compound & case & method & remark & result \\
\hline
hydroxylated m-ZrO2(-111), bridging OH coverage 4.5 nm⁻² & tricarbonyl(trimethylenemethane)ruthenium adsorbed on a full inhibitor layer of acetic acid (bound by AcOH + OH* → C2H3O2* + H2O; 4.5 per nm²), less one molecule per cell,, A = 1.33 nm², P = 10 Pa & transition-state theory on ωB97M-V//r2SCAN+rVV10 & not checked against measurements; with estimated vibrations & log10 of the equilibrium site occupancy (fraction of sites) by the intact molecule at 250 °C, neglecting reactions -4.8 \\
gaseous SnH3(NHMe) & name: trihydrido(methylamido)tin & B2GP-PLYP-D3(BJ)//ωB97X-D3(BJ) & not checked against measurements & vertical ionisation energy (VIE) 8.67 eV; adiabatic IP 7.95 eV \\
AlN:Mg,Hf (16.7 and 16.7 cat%, respectively), layered hexagonal structure with the layers fixed flat & fully relaxed Al32Mg8Hf8N48 supercell, one special quasi-random structure & HSE06 on r2SCAN+rVV10 geometries & not checked against measurements & E − Ewz 91.8 meV per formula unit \\
bare Co(0001) & band of the up-and-down vibration of H bonded to three Co (one mode per cell) at the reacting site after the step EtSH → SEt* + H* (EtSH dissociates at a bond to H), 0.8 nm² cell & rev-vdW-DF2 & such values missed their lab check in r2SCAN+rVV10; the product may have lower forms & harmonic wavenumber 1175 cm⁻¹ \\